B2GP-PLYP-D3(BJ)//ωB97X-D3(BJ) gives the gas-phase dissociative electron attachment e⁻ + NEt → C2H5⁻ + N (parent molecule: ethylnitrene) (remark: not checked against measurements) a thermochemical threshold energy at 0 K of 3.37 eV. r2SCAN-D4//ωB97X-D3(BJ) gives the gas-phase reaction e + Ni(PF3)3 → PF3⁺ + Ni(PF3)2 + 2e (remark: not checked against measurements) a thermochemical threshold energy at 0 K of 12.79 eV. r2SCAN-D4//ωB97X-D3(BJ) predicts that Cl⁻ production by DEA to gas-phase SiFCl3 with SiFCl2 as the neutral fragment (remark: not checked against measurements) has a thermochemical threshold energy at 0 K of 1.11 eV. B2GP-PLYP-D3(BJ)//ωB97X-D3(BJ) predicts that the gas-phase dissociative ionization e⁻ + Me2SO2 → CH3SO2⁺ + CH3 + 2 e⁻ (parent molecule: dimethyl sulfone) (remark: not checked against measurements) has a thermochemical threshold energy at 0 K of 11.64 eV. r2SCAN-D4//ωB97X-D3(BJ) gives the gas-phase dissociative ionization e⁻ + Mo(CO)2(PF3) → Mo(CO)(PF3) + CO⁺ + 2 e⁻ (remark: not checked against measurements; a ground state's spin is unsure) a thermochemical threshold energy at 0 K of 16.74 eV. PBE0-D3(BJ)//ωB97X-D3(BJ) gives the gas-phase ion-pair formation e⁻ + GeH3(tBu) → GeH3⁻ + tBu⁺ + e⁻ (remark: not checked against measurements) a thermochemical threshold energy at 0 K of 7.96 eV. ωB97M-V//ωB97X-D3(BJ) predicts that the AsH⁻ + CF3 channel of dissociative attachment to AsH(CF3) in the gas phase (remark: not checked against measurements) has a thermochemical threshold energy at 0 K of 1.53 eV. r2SCAN-D4//ωB97X-D3(BJ) predicts that the gas-phase dissociative ionization e⁻ + AsH2(NEt2) → AsH(NEt2)⁺ + H + 2 e⁻ (remark: not checked against measurements) has a thermochemical threshold energy at 0 K of 9.30 eV. B2GP-PLYP-D3(BJ)//ωB97X-D3(BJ) gives the ionizing electron collision that splits a free WO molecule to give O + W⁺ + 2e (remark: not checked against measurements; includes a large, rough spin-orbit shift; a ground state's spin is unsure) a thermochemical threshold energy at 0 K of 15.16 eV. ωB97M-V//ωB97X-D3(BJ) predicts that the gas-phase dissociative ionization e⁻ + TaMeCl → TaMe⁺ + Cl + 2 e⁻ (remark: not checked against measurements; a ground state's spin is unsure) has a thermochemical threshold energy at 0 K of 11.69 eV. CCSD(T)//ωB97X-D3(BJ) predicts that O⁻ production by DEA to gas-phase ReO3(NH2) with ReO2(NH2) as the neutral fragment (remark: not checked against measurements; some of this molecule's thresholds have a large triples correction) has a thermochemical threshold energy at 0 K of 4.39 eV. CCSD(T)//ωB97X-D3(BJ) predicts that the gas-phase dissociative ionization e⁻ + MeCHO → CH2CHO⁺ (rearranged) + H + 2 e⁻ (parent molecule: acetaldehyde) has a thermochemical threshold energy at 0 K of 13.13 eV. r2SCAN-D4//ωB97X-D3(BJ) gives the gas-phase dissociative electron attachment e⁻ + HfCpF → HfCp⁻ + F (remark: not checked against measurements) a thermochemical threshold energy at 0 K of 6.49 eV. ωB97M-V//ωB97X-D3(BJ) gives the gas-phase dissociative electron attachment e⁻ + AuMe(PF3) → AuMe⁻ + PF3 (remark: not checked against measurements) a thermochemical threshold energy at 0 K of 0.87 eV. PBE0-D3(BJ)//ωB97X-D3(BJ) predicts that the gas-phase reaction e + SeH(NH2) → NH2⁺ + SeH + 2e (remark: not checked against measurements) has a thermochemical threshold energy at 0 K of 13.42 eV. PBE0-D3(BJ)//ωB97X-D3(BJ) predicts that the gas-phase ion-pair formation e⁻ + YOCl → YCl⁺ + O⁻ + e⁻ (remark: not checked against measurements) has a thermochemical threshold energy at 0 K of 11.66 eV. B2GP-PLYP-D3(BJ)//ωB97X-D3(BJ) predicts that electron-impact ion-pair formation from gas-phase TeF2 giving TeF⁺ and F⁻ (remark: not checked against measurements) has a thermochemical threshold energy at 0 K of 9.34 eV. r2SCAN-D4//ωB97X-D3(BJ) predicts that the gas-phase dissociative electron attachment e⁻ + GaMe2(nBu) → GaMe(nBu)⁻ + CH3 (remark: not checked against measurements) has a thermochemical threshold energy at 0 K of 2.02 eV. CCSD(T)//ωB97X-D3(BJ) gives the gas-phase dissociative ionization e⁻ + MoOBr → MoBr⁺ + O + 2 e⁻ (remark: not checked against measurements; some of this molecule's thresholds have a large triples correction) a thermochemical threshold energy at 0 K of 14.40 eV. B2GP-PLYP-D3(BJ)//ωB97X-D3(BJ) predicts that Cl⁻ production by DEA to gas-phase GeF3Cl with GeF3 as the neutral fragment (remark: not checked against measurements) has a thermochemical threshold energy at 0 K of 0.46 eV. r2SCAN-D4//ωB97X-D3(BJ) gives Cl⁻ production by DEA to gas-phase RhCl(CO) with Rh(CO) as the neutral fragment (remark: not checked against measurements; a ground state's spin is unsure) a thermochemical threshold energy at 0 K of -0.04 eV. ωB97M-V//ωB97X-D3(BJ) predicts that e + BH2(PH3) → PH3 + BH2+ + 2e (dissociative ionization, gas phase) (remark: not checked against measurements) has a thermochemical threshold energy at 0 K of 9.65 eV. CCSD(T)//ωB97X-D3(BJ) gives F⁻ production by DEA to gas-phase RuOF2 with RuOF as the neutral fragment (remark: not checked against measurements; some of this molecule's thresholds have a large triples correction; a ground state's spin is unsure) a thermochemical threshold energy at 0 K of 0.85 eV. CCSD(T)//ωB97X-D3(BJ) predicts that the electron-induced ion-pair dissociation of gaseous Si(CF3)2 into CF3⁻ and rearranged Si(CF3)⁺ (remark: not checked against measurements) has a thermochemical threshold energy at 0 K of 7.79 eV.